Simulation summary

Q: What does HSE06 hybrid DFT give for In3Ga4P3As4 (R3m)?
A: The calculated largest gap near EF is 0.698 eV and the calculated highest occupied to lowest unoccupied eigenvalue gap is 0.698 eV.